Task: estimate the HSE06 + spin-orbit coupling result for holes in wurtz-kesterite Li2ZnSnS4.
Answer: peak τ-scaled power factor σS²/τ at room temperature under the constraint abs(S) ≥ 100 μV K⁻¹ 9.9 ×10¹⁰ W/(m K² s)

Q: What does r²SCAN+U and HSE06 give for V3O5F [Pmn21]?
A: The 11 component of the elastic stiffness tensor in Voigt notation is 363 GPa, the 12 component of the elastic stiffness tensor in Voigt notation is 146 GPa, the 13 component of the elastic stiffness tensor in Voigt notation is 147 GPa, the 22 component of the elastic stiffness tensor in Voigt notation is 242 GPa, the 23 component of the elastic stiffness tensor in Voigt notation is 145 GPa and the 33 component of the elastic stiffness tensor in Voigt notation is 249 GPa.

Task: estimate the r²SCAN result for SrPtSi3 [I4mm, no. 107].
Answer: superconducting gap Δ 0.25 meV, superconducting gap spread 46 %, London penetration depth λL 50 nm, coherence length in the superconducting state 410 nm, renormalized Sommerfeld coefficient γ0(1 + λep) 5.3 mJ/(K² mol of formula units) and DOS at EF summed over both spin channels 0.30 per eV per atom

Task: estimate the r²SCAN + spin-orbit coupling result for holes in CaBiGaB2O7 [Cmm2, no. 35].
Answer: Seebeck coefficient S at T = 600 K and doping concentration 1e+18 cm⁻³ 753 μV K⁻¹, Seebeck coefficient S at T = 600 K and doping concentration 1e+19 cm⁻³ 555 μV K⁻¹, Seebeck coefficient S at T = 600 K and doping concentration 1e+20 cm⁻³ 358 μV K⁻¹ and Seebeck coefficient S at T = 600 K and doping concentration 1e+21 cm⁻³ 170 μV K⁻¹

Task: estimate the r²SCAN + spin-orbit coupling result for holes in luzonite-type In0.75Ga0.25As [P-43m, no. 215] (remark: The undoped crystal's own electrons and holes change the coefficient by 10 μV/K or more up to 10¹⁸ per cm³ at 300 K, up to 10¹⁹ at 600 K and up to 10¹⁹ at 900 K, and the second set's often at heavier doping and lower temperature too. Those values, of which some even have their sign reversed, hang on the gap, and on giving electrons and holes the same relaxation time. r2SCAN usually makes a gap too narrow. HSE06 gives these bands a gap of 0.48 eV).
Answer: Seebeck coefficient S at T = 900 K and doping concentration 1e+18 cm⁻³ -79 μV K⁻¹, Seebeck coefficient S at T = 900 K and doping concentration 1e+19 cm⁻³ 176 μV K⁻¹, Seebeck coefficient S at T = 900 K and doping concentration 1e+20 cm⁻³ 251 μV K⁻¹ and Seebeck coefficient S at T = 900 K and doping concentration 1e+21 cm⁻³ 113 μV K⁻¹

Q: What does r²SCAN+U give for Mg2FeTeO6 [P1, no. 1]?
A: The ω_max is 732 cm⁻¹, the frequency of the uppermost LO branch as q → 0 is 731 cm⁻¹, the average phonon frequency is 388 cm⁻¹, the first-moment Debye temperature is 745 K, the largest phonon band gap is 20 cm⁻¹ and the zero-point energy is 72.2 meV atom⁻¹.

Q: What does r²SCAN + spin-orbit coupling give for holes in CdZnTeSe [R3m, no. 160]?
A: The Seebeck coefficient S at T = 600 K and doping concentration 1e+18 cm⁻³ is 515 μV K⁻¹, the Seebeck coefficient S at T = 600 K and doping concentration 1e+19 cm⁻³ is 323 μV K⁻¹, the Seebeck coefficient S at T = 600 K and doping concentration 1e+20 cm⁻³ is 167 μV K⁻¹ and the Seebeck coefficient S at T = 600 K and doping concentration 1e+21 cm⁻³ is 59 μV K⁻¹.

Task: estimate the HSE06 + spin-orbit coupling result for conduction electrons in MgBeS2 [Cm, no. 8].
Answer: Seebeck coefficient S at room temperature and doping concentration 1e+18 cm⁻³ -497 μV K⁻¹, Seebeck coefficient S at room temperature and doping concentration 1e+19 cm⁻³ -302 μV K⁻¹, Seebeck coefficient S at room temperature and doping concentration 1e+20 cm⁻³ -126 μV K⁻¹ and Seebeck coefficient S at room temperature and doping concentration 1e+21 cm⁻³ -30 μV K⁻¹